crystal	symmetry	method	volume [Å³ per atom]
Sr3PtI4	P63/m	r2SCAN+rVV10	35